{"formula": "HfTiSi2C4", "sg": "P3m1", "case": "-3% biaxial strain in the (0001) plane", "xc": "PET-OMAD-S (machine-learned potential)", "E_strained − E_unstrained [meV per atom]": 25.08, "average in-plane stress (tensile positive) [GPa]": -11.66}